First-principles data

Task: estimate the r2SCAN meta-GGA result for ordered Si0.5Ge0.5 in R3 (pressurized to 2.5 GPa).
Answer: V/N 19.0 Å³/atom